First-principles data

Within HSE06 on r2SCAN+rVV10 geometries, a free-standing (010) film of 6 cation layers cut from polar orthorhombic (Pca21) Hf0.5Zr0.5O2 (polar axis c, Hf and Zr in alternate planes, with 3 H2O taken up on each face per 27 Å² cell) (remark: not checked against measurements) is found to have a formation energy relative to monoclinic P21/c bulk and gas-phase H2O at 0 K of -26.8 meV per cation.